According to r2SCAN+rVV10, PtTeI in P4$_2$/mmc has an E$_{form}$ of -0.35 eV per atom. At the phonons alone in r2SCAN, at 300 K level, Ti$_4$AlGeC$_2$ in P$\bar{6}$m2 shows an electron mean free path λ at 300 K (r2SCAN) of 10.1 nm. According to r2SCAN+U, Li5Cu3Co2O10 in C2/m has a magnetic moment of 0.00 μ_B/atom. At the DFT-PBEsol level, ZnSc$_2$Te$_5$ in P3m1 shows a volumetric mass density of 5.74 g/cm3 and a Fermi-level density of states of 0.47 per eV per atom. According to hybrid DFT (HSE06), Sr$_3$Bi$_2$Te$_2$S$_4$ in R$\bar{3}$m has a theoretical E$_g$ of 1.56 eV. According to r2SCAN+rVV10, RbCaBr$_3$ in Pnma (remark: without LO-TO splitting) has a highest phonon wavenumber at q = 0 (without LO–TO splitting) of 221 cm-1. According to DFT (r2SCAN), NaHfRuH$_6$ in R3 has a volume per atom of 8.3 Å3/atom. According to r2SCAN+rVV10, Mg$_3$GeSe$_4$ in R3m has a volumetric mass density of 4.59 g/cm3, a formation energy with respect to competing phases of 35 meV/atom and a cohesive energy of 3.67 eV per atom. At the r2SCAN+D4 level, ThNI in P4/nmm shows a volume per atom of 26.5 Å3/atom. At the HSE06+D3 level, InSe in R3m shows a theoretical E$_g$ of 1.13 eV. When InSe (R3m) is measured, the band gap is 1.32 eV (rhombohedral, indirect). At the r2SCAN+rVV10 level, TlCaF3 in Imma shows a magnetic moment of 0.00 μ_B/atom. At the DFT (r2SCAN) level, K$_2$NaB$_3$O$_6$ in C2/c shows a volumetric mass density of 2.44 g/cm3 and a cohesive energy of 5.64 eV per atom. According to r2SCAN+rVV10, ZnCl$_2$ in P3$_1$21 has a max. k_t² of 1.3 %, a maximum longitudinal piezoelectric strain coefficient of 14.6 pC/N, a maximum longitudinal piezoelectric stress coefficient of 0.12 C/m2, a maximum piezoelectric voltage constant g$_{33}$ of 265.8 mV m/N, a d$_h$ of 0.0 pC/N and a maximum shear-mode piezoelectric charge coefficient of 32.8 pC/N. At the PBEsol with the coupling to phonons level, ThCo$_2$B$_2$C in I4/mmm shows an electronic specific heat coefficient γ of 4.15 mJ/(mol K²). According to DFT (r2SCAN), KMnInAs$_2$ in P3m1 has a magnetic moment of 0.00 μ_B/atom. According to DFT (r2SCAN), BeSn$_4$O$_2$(BO$_3$)$_2$ in P$\bar{4}$ has a theoretical E$_g$ of 1.76 eV. According to Boltzmann equation in PET-MAD, on a structure that the potential relaxed and DFT didn't, KReO$_4$ in I4$_1$/a (temperature: 300) has a relative weight of the Wigner coherence term in κ$_{lat}$ at 300 K (BTE with an ML interatomic potential) of 21 %, a MLIP-BTE ratio of four-phonon to total scattering for heat-conducting modes at T = 300 K of 16 % and a phonon mean-free-path at a normalised accumulated thermal conductivity of 0.5 at 300 K (Peierls–Boltzmann equation, ML interatomic potential) of 9.3 nm. According to isotropic Eliashberg theory in PBEsol, SrTaN$_2$ in R$\bar{3}$m has an isotropic Eliashberg T$_c$ of 8.5 K. At the r2SCAN+rVV10 level, AgCrSe$_2$ in R3m shows an E$_{form}$ of -0.57 eV per atom. At the r2SCAN+rVV10 level, LiScPdSn in F$\bar{4}$3m shows a volume per atom of 16.9 Å3/atom. At the DFT-PBEsol level, PaN$_2$ in Fm$\bar{3}$m shows a logarithmic average phonon frequency ω$_{log}$ of 30.3 meV, a λ$_L$ (clean limit) of 53 nm, a clean-limit coherence length of 287 nm, a superconducting gap anisotropy on the Fermi surface of 76 %, an electron–phonon coupling constant times mean square phonon energy of 745 meV² and a thermodynamic critical magnetic field at 0 K of 17 mT. At the DFT (r2SCAN) level, LiYS$_2$ in I4$_1$/amd shows a magnetic moment of 0.00 μ_B/atom. According to DFT (r2SCAN), NbAs in Fm$\bar{3}$m (nonmagnetic calculation) has a volumetric mass density of 7.67 g/cm3 and a Fermi-level density of states of 0.90 per eV per atom. Experimentally, NbAs (tetragonal, I41md) has a density of 7.93 g/cm³. According to r2SCAN+rVV10, KGeBrCl2 in Pnma has a volume per atom of 28.8 Å3/atom. At the linear response in PBEsol level, CuTe in P$\bar{3}$m1 shows a dimensionless e-ph coupling constant of 0.46. According to an independent-particle absorption spectrum (r2SCAN, shifted to HSE06's gap), SnWO$_3$F$_2$ in P1 has an optical birefringence at 589 nm of 0.162, a refractive index at 589 nm of 2.10 and a theoretical energy of the absorption threshold above the fundamental gap of 0.49 eV. At the hybrid DFT (HSE06) level, Rb$_2$Hf$_3$O$_7$ in P2/m shows a theoretical E$_g$ of 5.80 eV. According to AMSET without the carriers' screening of phonons (r2SCAN's bands fitted to HSE06's, with spin-orbit coupling), LiRhS2 in R-3m (temperature: 300, bands: hse06, carriers: holes, doping: 19) has a μ$_h$ (AMSET, 300 K) of 9 cm2/V·s, an AMSET hole mobility along the second-best axis at 300 K of 11 cm2/V·s, a Fröhlich scattering fraction for holes in the impurity-free crystal at 300 K of 88 %, a hole POP scattering rate at 300 K (undoped crystal) of 104.5 per ps, a hole drift mobility μ computed using AMSET at a carrier density of 10¹⁹ cm⁻³ and 300 K of 7 cm2/V·s and an AMSET electrical conductivity at 300 K for a hole concentration of 10¹⁹ cm⁻³ of 11 S/cm. According to DFT (r2SCAN), SrPd$_2$Si$_2$ in P4/nmm has a magnetic moment of 0.00 μ_B/atom. According to r2SCAN+rVV10, YCCl in C2/m has a transport spin polarization (negative if minority spins dominate) of 0.0 %, an rms electron velocity at the Fermi level of 7.13 10⁵ m/s, a minimum plasma frequency over all directions of 0.41 eV, a resistivity × mean free path (ρλ) of 23.9 10⁻¹⁶ Ω m², a resistivity times electron mean free path along the axis where the product is smallest of 12.8 10⁻¹⁶ Ω m² and a maximum directional plasma frequency ω$_p$,max of 5.52 eV. At the DFT (r2SCAN) level, SrPd$_2$As$_2$ in I4/mmm shows a shear modulus of elasticity of 38 GPa and a tensile modulus of 99 GPa. According to r2SCAN+rVV10, LaBi3S6 in Pmn21 has a volumetric mass density of 6.36 g/cm3, a formation energy with respect to competing phases of 17 meV/atom and a cohesive energy of 4.00 eV per atom.